MgGa2GeN4 (I-42m)
functional: PET-MAD-S 1.6 (machine-learned potential)
elastic stiffness coefficient c44: 153.8 GPa
Poisson's ratio (Voigt–Reuss–Hill average): 0.255
polycrystalline longitudinal sound velocity: 7.691 km/s
shear sound speed (polycrystalline): 4.412 km/s
θ_D from elastic constants: 645.6 K

Al7PSb6 (I-4m2)
functional: PET-OMAD-S (machine-learned potential)
elastic stiffness coefficient c44: 38.56 GPa
Poisson's ratio (Voigt–Reuss–Hill average): 0.269
Vickers hardness H_V from an empirical formula: 4.511 GPa
polycrystalline longitudinal sound velocity: 4.821 km/s
shear sound speed (polycrystalline): 2.709 km/s
θ_D from elastic constants: 296.6 K

W3NbSi8 (P4/mmm)
functional: PET-OMAD-S (machine-learned potential)
elastic stiffness coefficient c44: 159.7 GPa
Poisson's ratio (Voigt–Reuss–Hill average): 0.195
polycrystalline longitudinal sound velocity: 6.757 km/s
shear sound speed (polycrystalline): 4.158 km/s
θ_D from elastic constants: 571.9 K

HgZn4S2Se3 (R3m)
functional: MACE-MPA-0 (machine-learned potential)
elastic stiffness coefficient c44: 19.56 GPa
Poisson's ratio (Voigt–Reuss–Hill average): 0.316
polycrystalline longitudinal sound velocity: 4.054 km/s
shear sound speed (polycrystalline): 2.101 km/s
θ_D from elastic constants: 244.0 K